{"formula": "BaXeF8", "sg": "P422", "case": "element: F", "xc": "an NMR calculation (GIPAW in r²SCAN-L, calibrated on measured shifts)", "mean ¹⁹F NMR shift [ppm]": 163}